{"formula": "MgFeCr4O8", "sg": "F-43m", "xc": "DFT (HSE06)", "HSE06 band gap before the G0W0 quasiparticle correction [eV]": 2.85}